DFT results

Within DFT-HSE06, W5CoRu5Pt (Imm2, orthorhombic) is found to have a density of states within about 0.4 eV of the Fermi level of 0.579 states/eV per atom.

Within DFT-HSE06, In4Ga2N3As3 (P3m1, trigonal) is found to have a density of states within about 0.4 eV of the Fermi level of 0.086 states/eV per atom.

NbV2W9 (Immm, orthorhombic) (+3.6% shear strain between [010] and [001]) was studied in DFT-PBEsol, where its density of states within about 0.4 eV of the Fermi level equals 0.450 states/eV per atom, its energy relative to the unstrained cell equals 7.334 meV/atom and its shear stress equals 4.197 GPa.

Within r2SCAN-L, InBi4Se7 (P-3m1, trigonal) (+2% biaxial strain in the (0001) plane, other dimensions held) (remark: doubtful: the average over energy may be far from the value at the Fermi level itself, and can even change the other way) is found to have a density of states within about 0.4 eV of the Fermi level of 0.243 states/eV per atom.

Within rev-vdW-DF2, ZrSn3S7Te (P3m1, trigonal) is found to have a density of states within about 0.4 eV of the Fermi level of 0.217 states/eV per atom.

Co3PO8 (R-3m) (at 20 GPa) was studied in DFT-PBEsol, where its density of states within about 0.4 eV of the Fermi level equals 0.631 states/eV per atom, its spin polarisation near the Fermi level equals -64.47 % and its largest spin moment on one atom equals 0.530 μB.

Within HSEsol, PbTa7O9 (P4/mmm) is found to have a density of states within about 0.4 eV of the Fermi level of 0.149 states/eV per atom, a shear modulus (Hill average) of 138.3 GPa, a Young's modulus (Hill average) of 351.1 GPa, an elastic constant C11 of 588.3 GPa, an elastic constant C12 of 117.6 GPa and an elastic constant C13 of 121.1 GPa.

Cr5B3 (I4/mcm, tetragonal) (at 3 GPa) was studied in DFT-PBEsol, where its density of states within about 0.4 eV of the Fermi level equals 0.786 states/eV per atom.

Within mBEEF, hexagonal pentatitanium trisilicide is found to have a density of states within about 0.4 eV of the Fermi level of 0.644 states/eV per atom.

Ta2Sn2S7Se (P3m1, trigonal) (at 1 GPa) was studied in r2SCAN+D3(BJ)-ATM+SOC, where its density of states within about 0.4 eV of the Fermi level equals 0.300 states/eV per atom.

Within DFT-r2SCAN, MgCdRh8Zn4Si2 (I4/mmm) (+4.5% shear strain between [001] and [100]) is found to have a density of states within about 0.4 eV of the Fermi level of 0.315 states/eV per atom, an energy relative to the unstrained cell of 8.914 meV/atom and a shear stress of 4.640 GPa.

MnCoNi2 (Pmmm, orthorhombic) (+1.5% biaxial strain in the (001) plane, other dimensions held) was studied in DFT (LDA), where its density of states within about 0.4 eV of the Fermi level equals 1.376 states/eV per atom and its largest spin moment on one atom equals 2.672 μB.

C20H20F6O4PS12 (P-1, triclinic) was studied in DFT-r2SCAN, where its density of states within about 0.4 eV of the Fermi level equals 0.068 states/eV per atom.

BaSrZn6In (P-3m1, trigonal) (P-3m1 order with 100% unlike pairs) was studied in BLYP, where its density of states within about 0.4 eV of the Fermi level equals 0.486 states/eV per atom.

Within DFT-r2SCAN, HfNi6Ge6 (P6/mmm) (+0.75% biaxial strain in the (0001) plane) is found to have a density of states within about 0.4 eV of the Fermi level of 0.549 states/eV per atom, an energy relative to the unstrained cell of 1.388 meV/atom and a mean in-plane stress, positive in tension of 2.208 GPa.

Hf2MnCo3 (P63/mmc) was studied in HISS (remark: not the ground state), where its density of states within about 0.4 eV of the Fermi level equals 0.365 states/eV per atom, its spin polarisation near the Fermi level equals 6.36 % and its largest spin moment on one atom equals 3.597 μB.

Within mTASK, RuWMoO8 (Cm, monoclinic) is found to have a density of states within about 0.4 eV of the Fermi level of 0.191 states/eV per atom.

Within DFT-r2SCAN, Rh3Ni3Ru2Al8 (P4/mmm) (-0.5% biaxial strain in the (001) plane) is found to have a density of states within about 0.4 eV of the Fermi level of 0.326 states/eV per atom, an energy relative to the unstrained cell of 0.661 meV/atom and a mean in-plane stress, positive in tension of -1.753 GPa.

Cu12Ga3Ge (Fmm2) (+0.5% biaxial strain in the (100) plane) was studied in DFT-r2SCAN, where its density of states within about 0.4 eV of the Fermi level equals 0.290 states/eV per atom, its energy relative to the unstrained cell equals 0.454 meV/atom and its mean in-plane stress, positive in tension equals 1.353 GPa.

Ti2Co3Zn (P-3m1, trigonal) was studied in HLE17, where its density of states within about 0.4 eV of the Fermi level equals 0.901 states/eV per atom.

Within HISS, Nb3Mo13 (Amm2, orthorhombic) is found to have a density of states within about 0.4 eV of the Fermi level of 0.405 states/eV per atom.

Within DFT-r2SCAN, Rh10TiGe5 (Pm) is found to have a density of states within about 0.4 eV of the Fermi level of 0.479 states/eV per atom.

Within DFT-PBEsol, Mn3Co2Ni7 (Pmmm) (-0.75% uniaxial strain along [100]) is found to have a density of states within about 0.4 eV of the Fermi level of 1.306 states/eV per atom, a spin polarisation near the Fermi level of 19.19 %, a largest spin moment on one atom of 2.809 μB, an energy relative to the unstrained cell of 0.266 meV/atom and a uniaxial stress, positive in tension of -1.222 GPa.

Within SOGGA11, Zr4Pd4Cu4Ga2AlIn (I-42m, tetragonal) is found to have a density of states within about 0.4 eV of the Fermi level of 0.434 states/eV per atom.

URuB4 (Cmmm, orthorhombic) (+3% uniaxial strain along [001]) was studied in DFT-PBEsol, where its density of states within about 0.4 eV of the Fermi level equals 0.962 states/eV per atom, its energy relative to the unstrained cell equals 10.12 meV/atom and its uniaxial stress, positive in tension equals 10.79 GPa.

Within DFT-PBEsol, SrAcFeO4 (I4mm, tetragonal) (spins up-up-down) is found to have a density of states within about 0.4 eV of the Fermi level of 0.381 states/eV per atom, a spin polarisation near the Fermi level of -12.65 %, a largest spin moment on one atom of 3.569 μB and an energy relative to the parallel start of 84.44 meV per Fe atom.

Within TASK, Hg6Se5Te (P-3m1) (on the lattice of Sn6Se5Te) (remark: doubtful) is found to have a density of states within about 0.4 eV of the Fermi level of 0.424 states/eV per atom.

Fe2GaC (P-6m2, hexagonal) (-2% biaxial strain in the (10-10) plane) was studied in DFT-PBEsol, where its density of states within about 0.4 eV of the Fermi level equals 0.664 states/eV per atom, its largest spin moment on one atom equals 1.175 μB, its energy relative to the unstrained cell equals 7.604 meV/atom and its mean in-plane stress, positive in tension equals -6.422 GPa.

Ru2Ir9Co (P4/mmm) (+1% biaxial strain in the (100) plane, other dimensions held) was studied in optPBE-vdW, where its density of states within about 0.4 eV of the Fermi level equals 1.039 states/eV per atom and its spin polarisation near the Fermi level equals -1.01 %.

Ag2Zn2F7 (C2/m, monoclinic) was studied in DFT (LDA) (remark: doubtful: the average over energy may be far from the value at the Fermi level itself, and can even change the other way), where its density of states within about 0.4 eV of the Fermi level equals 0.400 states/eV per atom.

Within DFT-PBEsol, Ag2GeSSe2 (Cmc2_1, orthorhombic) is found to have a density of states within about 0.4 eV of the Fermi level of 0.112 states/eV per atom.

Ti3Fe3CN5 (P3m1, trigonal) was studied in DFT-PBEsol, where its density of states within about 0.4 eV of the Fermi level equals 0.635 states/eV per atom, its spin polarisation near the Fermi level equals -37.45 % and its largest spin moment on one atom equals 1.174 μB.